Computed values

Compound & Space group & System & Theory & Remark & Result \\
\hline
trigonal SnSi$_{11}$ & P3m1 & - & PBEsol & - & density of states within about 0.4 eV of the Fermi level 0.113 states/eV per atom; shear modulus (Hill average) 49.92 GPa; Young's modulus (Hill average) 125.6 GPa; elastic constant C11 156.0 GPa; elastic constant C12 62.10 GPa; elastic constant C13 36.96 GPa \\
tetragonal TiNbMoZn & P4mm & -2% uniaxial deformation along [001] & r2SCAN & - & volume 15.9 Å³/atom \\
Sc2SnGeO7 & Cm & - & MS2 & doubtful: it includes the strain energy of another functional's geometry & energy of mixing from Sc2Ge2O7 and Sc2Sn2O7 in the C2/m structure -2.513 meV/atom \\
VSi3C4 & Cm & - & r2SCAN+D3(BJ)-ATM & - & formation energy -0.14 eV/atom \\
cubic Mg$_4$AlNbO$_8$ & F$\bar{4}$3m & - & PBEsol & - & elastic constant C44 96.22 GPa; Poisson's ratio (Hill average) 0.279; longitudinal speed of sound in a polycrystal 8.274 km/s; transverse speed of sound in a polycrystal 4.584 km/s; elastic Debye temperature 695.4 K \\
PdCu4Sb & F-43m & +1.12% shear strain between [001] and [110] & r2SCAN & without LO-TO splitting & highest zone-center phonon 326 cm-1 \\
cubic CrCu$_3$ & Pm$\bar{3}$m & - & HSE06 & not the ground state & volume 13.2 Å³/atom \\
tetragonal Ag$_2$CuIn & P4/mmm & - & LDA & - & volume 15.8 Å³/atom \\
trigonal Be$_8$SeO$_7$ & P3m1 & - & AM05 & doubtful: it includes the strain energy of another functional's geometry & formation energy -2.23 eV/atom \\
tetragonal RuCuAl & P4/nmm & - & r2SCAN & - & lowest optical phonon at the zone centre (negative if imaginary) 127.8 cm⁻¹ \\
monoclinic Cu$_2$MgSnSSe$_3$ & Cm & - & r2SCAN & - & electron effective mass 0.08 m_e \\
tetragonal MgSc$_2$Pd$_3$ & P4/mmm & under 5 GPa pressure & HSE06 & - & volume 16.7 Å³/atom \\